1. Zr2IrAl3 in R-3m: r2SCAN meta-GGA Vzz(Zr) 0.45 ×10²¹ V/m², highest NQR transition frequency for Zr 0.578 MHz, Vzz(Ir) 13.8 ×10²¹ V/m², (Vxx − Vyy)/Vzz at the Ir site 0.00
2. LuPtAl in Pnma: r2SCAN meta-GGA Vzz(Pt) 31.7 ×10²¹ V/m², (Vxx − Vyy)/Vzz at the Pt site 0.62
3. HgVAsO6 in P312: r2SCAN meta-GGA Vzz(Hg) -4.45 ×10²¹ V/m², (Vxx − Vyy)/Vzz at the Hg site 0.00, magnitude of the Hg quadrupole coupling constant 41.6 MHz, highest NQR transition frequency for Hg 20.8 MHz
4. YAu2Ga in P6_3/mmc: r2SCAN meta-GGA Vzz(Au) -2.25 ×10²¹ V/m², (Vxx − Vyy)/Vzz at the Au site 0.00, magnitude of the Au quadrupole coupling constant 29.8 MHz, highest NQR transition frequency for Au 14.9 MHz
5. AuCrSnS3 in Cmcm: r2SCAN meta-GGA Vzz(Au) -41.4 ×10²¹ V/m², (Vxx − Vyy)/Vzz at the Au site 0.12, magnitude of the Au quadrupole coupling constant 548 MHz, highest NQR transition frequency for Au 275 MHz
6. Ba2MgAgAu in P4/nmm: r2SCAN meta-GGA Vzz(Au) 3.17 ×10²¹ V/m², (Vxx − Vyy)/Vzz at the Au site 0.00, magnitude of the Au quadrupole coupling constant 42.0 MHz, highest NQR transition frequency for Au 21.0 MHz
7. LaAu2As2 in I4/mmm: r2SCAN meta-GGA Vzz(Au) 4.59 ×10²¹ V/m², (Vxx − Vyy)/Vzz at the Au site 0.00
8. Yb2Au in Pnma: r2SCAN meta-GGA Vzz(Au) -8.36 ×10²¹ V/m², (Vxx − Vyy)/Vzz at the Au site 0.39, magnitude of the Au quadrupole coupling constant 111 MHz, highest NQR transition frequency for Au 56.7 MHz